DFT results

With r²SCAN, we obtain for chalcopyrite MgGeSb2 a magnetic moment of 0.00 μB per atom.

With r²SCAN, we obtain for the Ag16Al15AsTe8Se24(110) surface (space group P1, no. 1) a surface energy of 0.37 J/m².